Computed values

NH₂-covered Ru/Si-terminated RuSi(110) in the CsCl structure, 0.97 nm² of surface per periodic cell
functional: rev-vdW-DF2
remark: not checked against measurements
mean formation energy per adsorbate (1.0 per nm², against NH3(g) and H2(g)): -0.31 eV
mean formation energy per adsorbate (4.1 per nm², against NH3(g) and H2(g)): -0.25 eV
mean formation energy per adsorbate (6.2 per nm², against NH3(g) and H2(g)): -0.17 eV
mean formation energy per adsorbate (8.2 per nm², against NH3(g) and H2(g)): -0.14 eV
mean formation energy per adsorbate (10.3 per nm², against NH3(g) and H2(g)): -0.07 eV
mean formation energy per adsorbate (12.3 per nm², against NH3(g) and H2(g)): 0.01 eV